Relaxed structures from a DFT study of the P vacancy at the P core of the perfect 60° dislocation in InP (F-43m)

They can include metastable forms and reference structures, such as a clean host or a free molecule. Learned potentials proposed many of the starting structures, and made any amorphous part.

The defect in the dipole's cell (In288P287, charge +1), relaxed in r2SCAN:
575
Lattice="19.6787 -20.5315 -0.9592 23.5939 20.5315 0.4259 0 0 16.707" pbc="T T T"
P 25.756 -0.471 -0.325
P 23.934 -3.846 -0.043
In 19.06 -2.977 -0.038
In 26.346 -2.988 -0.04
P 21.712 -7.256 0.135
In 24.119 -6.408 0.104
P 16.711 -3.873 0.056
P 31.574 -3.566 0.101
P 21.517 -17.533 0.198
In 23.973 -16.66 0.189
P 24.135 -14.091 0.219
In 26.579 -13.259 0.227
P 26.641 -10.672 0.198
In 21.778 -9.818 0.203
In 29.073 -9.801 0.23
P 29.089 -7.188 0.151
In 16.909 -6.418 0.22
In 31.516 -6.222 0.202
In 16.808 -16.687 0.26
P 16.951 -14.132 0.331
In 19.344 -13.243 0.256
P 19.379 -10.685 0.26
In 14.626 -9.876 0.402
P 14.562 -7.344 0.41
In 12 -3.166 0.38
In 34.203 -2.89 0.41
P 12.237 -10.708 0.53
In 9.812 -6.629 0.622
P 42.151 -0.468 0.574
In 37.474 0.436 0.608
P 7.4 -7.34 0.745
P 35.001 -0.413 0.691
P 9.747 -4.145 0.783
P 38.001 2.958 0.763
In 5.348 -2.921 0.918
In 33.447 4.066 0.937
In 35.853 7.305 0.884
P 33.437 6.572 0.996
P 6.071 -0.439 1.074
In 1.333 0.463 1.09
P 31.089 3.183 1.068
In 31.006 10.677 1.095
In 8.62 0.337 1.242
P 9.185 2.886 1.189
In 28.655 7.35 1.172
P 28.61 9.873 1.2
In 11.723 3.63 1.32
P 11.764 6.262 1.294
P 26.306 6.421 1.305
In 14.18 7.213 1.335
P 14.204 9.825 1.272
P 21.482 9.811 1.345
In 16.642 10.673 1.333
In 23.881 10.693 1.305
P 23.95 13.249 1.34
P 16.724 13.256 1.332
In 26.343 14.155 1.287
In 26.444 3.878 1.361
P 19.108 6.387 1.394
In 21.516 7.251 1.376
In 19.172 14.094 1.367
P 19.402 16.656 1.431
P 26.541 16.705 1.382
In 21.862 17.546 1.43
P 16.846 2.952 1.477
P 24.102 2.958 1.479
In 19.263 3.826 1.492
P 14.889 -0.552 1.582
P 29.318 -0.418 1.726
In 17.28 0.409 1.666
In 24.525 0.428 1.729
P 22.159 -0.464 1.75
In 22.672 -2.99 2.023
In 31.422 0.86 2.026
P 20.288 -3.853 2.065
P 27.679 -3.801 2.084
In 15.539 -3.019 2.138
In 30.12 -2.892 2.128
P 25.374 -7.242 2.204
In 20.496 -6.406 2.221
In 27.796 -6.379 2.222
P 17.936 -17.572 2.34
In 20.354 -16.659 2.29
P 20.522 -14.1 2.339
In 22.938 -13.231 2.306
P 22.99 -10.665 2.292
P 30.274 -10.715 2.335
In 25.411 -9.817 2.279
P 18.114 -7.278 2.303
P 32.729 -7.159 2.314
In 15.807 -13.249 2.433
In 18.192 -9.829 2.354
P 15.814 -10.71 2.477
In 13.355 -6.516 2.493
In 35.202 -6.386 2.457
P 13.225 -3.948 2.462
P 35.391 -3.808 2.505
In 11.044 -9.905 2.636
In 37.91 -2.991 2.562
P 10.998 -7.389 2.71
P 38.567 -0.484 2.69
In 41.021 0.43 2.664
In 6.303 -6.401 2.843
In 34.05 0.683 2.821
In 8.823 -2.994 2.854
In 36.948 3.921 2.864
P 6.441 -3.865 2.965
P 34.555 3.165 3.003
P 37.01 6.449 2.957
P 9.953 -0.727 3.104
In 32.257 7.377 3.101
P 2.481 -0.427 3.168
In 4.967 0.455 3.179
P 5.484 2.995 3.233
In 29.915 4.05 3.169
P 29.866 6.559 3.247
P 32.215 9.891 3.169
In 7.99 3.807 3.275
P 8.097 6.389 3.287
In 13.001 10.75 3.344
In 27.45 10.742 3.3
P 15.435 6.362 3.447
In 10.551 7.202 3.358
In 25.114 7.287 3.397
P 17.855 9.803 3.427
P 25.072 9.837 3.386
In 20.278 10.664 3.434
P 27.5 13.282 3.358
In 22.78 14.113 3.436
P 13.085 2.824 3.476
P 27.643 3.012 3.455
In 15.558 3.788 3.541
P 22.734 6.398 3.467
In 17.87 7.228 3.475
P 20.362 13.229 3.451
P 23.012 16.669 3.51
In 25.433 17.595 3.482
P 20.513 2.966 3.598
In 22.896 3.844 3.555
In 13.901 0.415 3.662
P 18.536 -0.463 3.8
In 20.919 0.427 3.804
In 28.076 0.502 3.776
P 25.758 -0.47 3.851
P 23.936 -3.847 4.136
In 19.074 -2.979 4.137
In 26.348 -2.987 4.138
P 16.726 -3.892 4.237
P 21.715 -7.257 4.315
P 29.089 -7.184 4.328
In 24.121 -6.408 4.282
P 31.574 -3.565 4.278
P 21.516 -17.531 4.371
In 16.808 -16.686 4.438
In 23.971 -16.654 4.357
P 24.134 -14.087 4.393
In 19.345 -13.243 4.434
In 26.576 -13.248 4.409
P 19.38 -10.684 4.44
P 26.64 -10.663 4.376
In 21.78 -9.819 4.382
In 29.073 -9.796 4.41
In 16.916 -6.443 4.394
In 31.517 -6.221 4.379
P 16.951 -14.131 4.511
In 14.623 -9.861 4.568
P 14.55 -7.322 4.579
In 12.092 -3.554 4.645
In 34.204 -2.889 4.586
P 12.24 -10.709 4.706
P 42.15 -0.467 4.742
In 9.8 -6.598 4.815
In 37.474 0.438 4.785
P 7.397 -7.316 4.926
P 35.001 -0.412 4.868
P 38 2.96 4.94
P 9.715 -4.071 4.955
In 5.391 -2.915 5.06
In 8.776 0.29 5.095
In 33.447 4.067 5.114
In 35.856 7.303 5.06
P 6.176 -0.448 5.237
In 1.331 0.465 5.25
P 31.089 3.184 5.244
P 33.439 6.574 5.173
P 9.22 2.864 5.35
In 28.659 7.359 5.348
In 31.015 10.693 5.272
P 14.206 9.829 5.447
P 28.619 9.885 5.376
In 11.749 3.644 5.543
In 26.446 3.882 5.538
P 11.769 6.27 5.46
P 26.31 6.427 5.481
In 14.185 7.219 5.525
P 21.486 9.814 5.52
In 16.644 10.676 5.51
In 23.885 10.697 5.48
P 16.725 13.258 5.507
P 23.959 13.253 5.513
In 19.172 14.095 5.541
In 26.354 14.161 5.457
P 26.573 16.71 5.546
P 19.111 6.389 5.573
In 21.519 7.254 5.552
P 19.401 16.657 5.605
In 21.86 17.547 5.602
P 16.853 2.953 5.659
P 24.105 2.962 5.656
In 19.27 3.828 5.67
P 14.902 -0.56 5.816
P 22.159 -0.463 5.924
P 29.319 -0.417 5.903
In 17.294 0.415 5.855
In 24.526 0.43 5.904
P 20.284 -3.85 6.247
In 22.67 -2.989 6.2
In 31.423 0.861 6.204
P 27.68 -3.8 6.262
In 15.535 -3.058 6.313
In 30.121 -2.891 6.306
P 25.375 -7.242 6.383
In 20.493 -6.405 6.397
In 27.797 -6.378 6.401
P 17.939 -17.575 6.514
In 20.356 -16.66 6.465
P 20.523 -14.101 6.516
In 22.939 -13.233 6.484
P 22.992 -10.666 6.471
P 30.274 -10.719 6.51
In 18.191 -9.829 6.534
In 25.412 -9.816 6.46
P 18.112 -7.277 6.487
P 32.728 -7.159 6.49
In 15.805 -13.239 6.607
P 15.807 -10.697 6.648
In 35.202 -6.386 6.633
In 13.382 -6.55 6.714
P 35.39 -3.808 6.681
In 37.909 -2.991 6.737
In 11.042 -9.906 6.807
P 13.264 -4.005 6.778
In 41.024 0.427 6.837
P 11.007 -7.39 6.876
P 38.569 -0.485 6.864
In 6.28 -6.43 7.042
In 34.051 0.684 6.998
In 36.949 3.924 7.042
P 6.373 -3.895 7.149
In 8.763 -3.129 7.135
P 37.01 6.452 7.135
P 34.556 3.167 7.18
P 2.486 -0.428 7.317
In 4.971 0.457 7.301
In 29.914 4.051 7.345
In 32.256 7.378 7.276
P 32.213 9.892 7.345
P 9.573 -0.702 7.356
P 5.482 2.995 7.397
In 7.987 3.789 7.423
P 29.866 6.559 7.422
P 8.101 6.378 7.451
In 10.556 7.196 7.537
In 27.444 10.731 7.479
In 13.001 10.75 7.521
P 27.479 13.269 7.538
P 13.14 2.865 7.626
P 27.643 3.013 7.632
P 15.453 6.38 7.624
P 22.733 6.398 7.644
In 25.112 7.284 7.573
P 17.862 9.816 7.603
P 25.067 9.833 7.562
In 20.284 10.672 7.61
P 20.366 13.236 7.625
In 22.784 14.116 7.608
In 25.442 17.594 7.637
In 15.559 3.801 7.721
In 22.896 3.845 7.732
In 17.877 7.244 7.654
P 23.018 16.672 7.677
In 13.579 0.308 7.814
P 20.513 2.969 7.777
P 18.537 -0.456 7.985
P 25.757 -0.468 8.027
In 20.918 0.429 7.978
In 28.076 0.502 7.952
P 23.934 -3.845 8.313
In 19.062 -2.976 8.318
In 26.347 -2.986 8.315
P 16.716 -3.878 8.437
P 21.519 -17.535 8.544
In 23.975 -16.662 8.531
P 21.714 -7.255 8.491
P 29.09 -7.187 8.506
In 24.12 -6.407 8.459
P 31.575 -3.565 8.455
In 16.81 -16.689 8.61
P 24.137 -14.093 8.569
In 26.583 -13.263 8.581
In 19.346 -13.244 8.611
P 19.381 -10.686 8.617
P 26.642 -10.674 8.552
In 21.78 -9.818 8.558
In 29.074 -9.801 8.586
In 16.915 -6.425 8.579
In 31.517 -6.222 8.556
P 11.406 -0.663 8.594
P 16.953 -14.136 8.678
In 14.625 -9.868 8.756
P 14.564 -7.335 8.793
In 34.205 -2.889 8.763
P 12.237 -10.703 8.883
In 12.04 -3.098 8.871
P 42.156 -0.468 8.913
In 9.816 -6.629 8.994
P 35.004 -0.413 9.044
In 37.477 0.436 8.961
P 7.402 -7.334 9.107
P 38.002 2.957 9.115
P 9.786 -4.141 9.158
In 35.853 7.309 9.238
In 5.341 -2.934 9.257
In 33.447 4.068 9.291
P 33.438 6.575 9.349
P 6.016 -0.445 9.428
In 8.517 0.409 9.381
In 1.341 0.462 9.411
P 31.089 3.183 9.42
P 9.205 2.909 9.523
In 28.656 7.352 9.525
In 31.009 10.682 9.453
P 11.77 6.262 9.635
P 14.206 9.832 9.623
P 28.613 9.876 9.554
In 26.339 14.153 9.639
In 11.778 3.619 9.684
In 26.444 3.88 9.715
P 19.115 6.397 9.75
P 26.307 6.423 9.658
In 14.183 7.22 9.695
In 21.52 7.257 9.73
P 21.484 9.816 9.697
In 16.644 10.678 9.686
In 23.883 10.695 9.657
P 23.947 13.25 9.691
P 16.725 13.26 9.683
In 19.173 14.096 9.716
P 26.533 16.701 9.725
P 16.858 2.967 9.834
P 24.103 2.961 9.833
In 19.267 3.835 9.848
P 19.403 16.658 9.779
In 21.863 17.547 9.771
P 14.933 -0.53 9.949
In 17.276 0.422 10.039
P 22.156 -0.46 10.102
P 29.317 -0.418 10.079
In 24.524 0.43 10.08
P 20.285 -3.848 10.423
P 27.679 -3.802 10.438
In 22.668 -2.986 10.377
In 31.422 0.86 10.379
In 15.483 -3.009 10.502
In 30.12 -2.892 10.482
In 20.357 -16.665 10.641
P 22.991 -10.667 10.647
In 25.413 -9.821 10.634
P 25.374 -7.245 10.559
In 20.494 -6.402 10.574
In 27.797 -6.38 10.577
P 17.939 -17.574 10.69
P 20.524 -14.104 10.692
In 22.94 -13.235 10.658
P 30.275 -10.722 10.688
In 18.193 -9.825 10.71
P 18.116 -7.274 10.665
P 32.729 -7.159 10.668
In 15.811 -13.259 10.78
P 15.82 -10.723 10.817
In 35.203 -6.386 10.81
In 13.351 -6.468 10.876
P 13.205 -3.947 10.932
P 35.393 -3.807 10.858
In 37.914 -2.991 10.914
In 11.045 -9.903 10.993
P 38.575 -0.485 11.04
In 41.032 0.426 11.011
P 11.007 -7.393 11.069
In 6.277 -6.441 11.215
In 34.052 0.682 11.173
In 36.949 3.92 11.216
P 6.358 -3.908 11.326
In 8.751 -3.155 11.26
P 37.01 6.447 11.308
P 34.556 3.164 11.356
P 9.468 -0.702 11.484
P 2.437 -0.429 11.511
In 4.899 0.467 11.521
In 29.913 4.048 11.522
In 32.255 7.376 11.454
P 32.216 9.889 11.524
P 5.473 2.993 11.58
In 7.982 3.792 11.616
P 8.101 6.379 11.636
P 29.865 6.556 11.6
In 10.56 7.191 11.708
P 25.063 9.83 11.74
In 13.001 10.75 11.697
In 27.44 10.726 11.656
P 27.475 13.263 11.715
P 13.137 2.848 11.794
P 27.642 3.011 11.809
P 15.449 6.381 11.797
P 22.732 6.398 11.821
In 17.873 7.243 11.828
In 25.111 7.282 11.751
P 17.859 9.816 11.78
In 20.28 10.67 11.786
P 20.358 13.234 11.803
In 22.774 14.113 11.787
In 25.416 17.59 11.823
In 13.56 0.268 11.936
In 15.547 3.799 11.888
In 22.894 3.845 11.91
P 22.999 16.669 11.857
P 20.513 2.971 11.954
In 28.073 0.501 12.129
P 18.545 -0.45 12.16
P 25.754 -0.469 12.204
In 20.919 0.431 12.16
P 23.932 -3.846 12.489
In 19.053 -2.97 12.488
In 26.344 -2.987 12.491
In 24.119 -6.408 12.635
P 16.711 -3.87 12.598
P 31.576 -3.566 12.632
P 21.515 -17.535 12.725
In 23.97 -16.657 12.712
P 24.136 -14.09 12.747
P 26.642 -10.672 12.73
In 21.778 -9.819 12.735
P 21.713 -7.256 12.669
P 29.09 -7.189 12.682
In 16.907 -6.415 12.75
In 31.517 -6.223 12.733
P 11.318 -0.62 12.687
In 16.811 -16.69 12.791
In 26.581 -13.26 12.76
In 19.345 -13.245 12.787
P 19.379 -10.685 12.795
In 29.075 -9.803 12.762
P 16.952 -14.136 12.863
In 14.63 -9.888 12.91
P 14.571 -7.366 12.906
In 34.207 -2.89 12.94
P 12.241 -10.719 13.058
In 12.027 -3.045 13.078
P 42.143 -0.469 13.1
In 37.481 0.436 13.137
In 9.817 -6.589 13.174
P 35.006 -0.413 13.22
P 7.408 -7.329 13.283
P 9.764 -4.098 13.336
P 38.002 2.958 13.292
In 5.325 -2.934 13.427
In 35.854 7.297 13.413
In 33.445 4.063 13.466
P 33.437 6.568 13.525
P 6.005 -0.453 13.608
In 8.539 0.341 13.611
In 1.321 0.463 13.612
P 31.088 3.18 13.597
In 31.012 10.687 13.627
P 9.193 2.869 13.707
In 28.657 7.352 13.702
P 28.615 9.876 13.731
In 11.753 3.605 13.83
P 11.767 6.252 13.812
P 26.307 6.422 13.835
P 14.204 9.828 13.801
In 23.878 10.692 13.834
In 26.333 14.149 13.814
In 26.444 3.879 13.892
P 19.111 6.393 13.925
In 14.179 7.214 13.866
In 21.516 7.254 13.906
P 21.481 9.813 13.874
In 16.642 10.676 13.863
P 23.942 13.247 13.868
P 16.723 13.258 13.862
In 19.171 14.094 13.896
P 26.52 16.697 13.901
P 16.849 2.961 14.003
P 24.102 2.96 14.01
In 19.258 3.831 14.021
P 19.4 16.656 13.96
In 21.859 17.545 13.958
P 14.902 -0.51 14.163
In 17.255 0.408 14.2
P 22.157 -0.461 14.283
P 29.316 -0.419 14.255
In 24.523 0.429 14.26
P 20.281 -3.847 14.595
P 27.678 -3.802 14.614
In 22.665 -2.988 14.553
In 31.423 0.856 14.553
P 25.374 -7.244 14.734
In 20.488 -6.401 14.75
In 15.483 -2.993 14.658
In 30.12 -2.893 14.658
In 20.357 -16.663 14.822
In 22.939 -13.234 14.837
P 22.991 -10.667 14.823
In 25.412 -9.819 14.81
P 18.107 -7.272 14.838
P 32.728 -7.162 14.846
In 27.796 -6.38 14.752
P 17.939 -17.575 14.871
P 20.523 -14.103 14.869
P 30.274 -10.727 14.866
In 18.187 -9.823 14.886
In 15.806 -13.245 14.961
P 15.808 -10.706 15.002
In 13.391 -6.571 15.008
In 35.201 -6.388 14.988
P 13.267 -4.078 15.037
P 35.391 -3.809 15.036
In 37.911 -2.992 15.094
In 11.038 -9.916 15.159
P 11.016 -7.409 15.229
P 38.57 -0.486 15.221
In 41.026 0.426 15.198
In 34.051 0.682 15.349
In 6.266 -6.452 15.384
In 8.694 -3.17 15.441
In 36.949 3.921 15.395
P 6.311 -3.921 15.507
P 34.555 3.164 15.533
P 37.01 6.448 15.488
In 32.253 7.369 15.63
P 11.545 -1.115 15.713
P 2.449 -0.429 15.698
In 4.918 0.465 15.706
In 29.913 4.045 15.698
P 32.21 9.881 15.699
P 9.418 -0.719 15.776
P 5.469 2.995 15.759
In 7.977 3.78 15.788
P 8.098 6.37 15.813
P 29.863 6.553 15.777
In 27.435 10.721 15.831
In 10.555 7.184 15.881
In 25.108 7.278 15.927
P 25.059 9.826 15.916
In 13 10.746 15.874
P 27.465 13.256 15.89
P 13.109 2.895 15.991
P 27.641 3.01 15.986
P 15.446 6.376 15.973
P 22.728 6.394 15.997
In 17.872 7.24 16.003
P 17.858 9.813 15.957
In 20.28 10.668 15.964
P 20.361 13.233 15.982
In 22.778 14.113 15.967
P 23.007 16.669 16.04
In 25.428 17.591 16.009
P 20.508 2.966 16.128
In 15.556 3.796 16.06
In 22.891 3.841 16.086
In 13.525 0.368 16.157
P 18.538 -0.461 16.329
In 20.915 0.428 16.339
In 28.075 0.5 16.306
